GeOS [I212121] by r²SCAN -> shear modulus 21 GPa, Young's modulus 50 GPa